Simulation summary

r2SCAN meta-GGA gives MoIrAu in P2$_{1}$/m an atomic volume of 15.5 Å³/atom.
SOGGA11 predicts that Sr$_{2}$ZrSnO$_{6}$ in C2/m has a theoretical bandgap of 4.27 eV.
PET-OMat-S (machine-learned potential) gives Co$_{2}$LiSi in Fm-3m a polycrystalline longitudinal sound velocity of 7.175 km s⁻¹, a shear sound speed (polycrystalline) of 4.264 km s⁻¹ and a θ$_{D}$ from the mean sound velocity of 647.8 K.
AM05 predicts that LiYRhSb in F-43m has an electron effective mass m* of 0.39 mₑ.
TPSSh gives C$_{6}$H$_{7}$FO$_{3}$ in P1 a theoretical bandgap of 6.38 eV.
DFT (PBEsol) gives Mg$_{2}$CdZnO$_{4}$ in P3m1 a direction-averaged hole mass m$_{h}$ (harmonic mean) of 0.918 mₑ.
PET-OMat-S+D3(BJ) (machine-learned potential) predicts that La$_{2}$TiN$_{2}$Se$_{2}$ in I4/mmm has a stiffness matrix element C44 of 42.79 GPa, a Hill-averaged Poisson ratio of 0.250, a polycrystalline longitudinal sound velocity of 5.280 km s⁻¹, a shear sound speed (polycrystalline) of 3.046 km s⁻¹ and a θ$_{D}$ from the mean sound velocity of 382.5 K.
DFT (PBEsol) gives BaSrRhGe in R3m a mean density of states in a window of roughly ±0.2 eV centred on E$_{F}$ of 1.015 states/eV per atom and a mean carrier speed at the Fermi energy of 2.580 10⁵ m/s.